Simulation summary

## Mg2HfZrN4 in P2/m
LDA (VWN) results
calculated smallest direct gap: 1.015 eV

## PbGeSi4N8 in I-4, +4.5% shear strain between [100] and [001]
r²SCAN results
calculated band gap: 2.12 eV